{"formula": "Y₂CoGe", "sg": "Amm2, orthorhombic", "xc": "r²SCAN", "density [g/cm³]": 6.013, "mean distance to the nearest neighbour [Å]": 2.702, "lattice constant a [Å]": 3.939, "lattice constant b [Å]": 4.074, "lattice constant c [Å]": 10.65, "mean distance from the Co site to its 9 nearest neighbours [Å]": 2.863}